Simulation summary

## AgBiS2 (silver bismuth sulfide) in C2/c
r²SCAN results
high-frequency dielectric constant ε∞ (r2SCAN): 13.66

## NbVO5 in P4/n
r²SCAN results
high-frequency dielectric constant ε∞ (r2SCAN): 5.15